Computed values

## Nb2 Pt1 S6 in C2/m, monoclinic, at 2 GPa
rev-vdW-DF2 results
electronic density of states near the Fermi level (within about 0.2 eV): 0.176 states/eV per atom

## hcp aluminium in P6₃/mmc, hexagonal, +3.6% shear strain between [0001] and [11-20]
HSEsol results
calculated E_g: 0.0 eV
measured: unstrained Al (Fm-3m): band gap = 0 eV (a metal, no gap)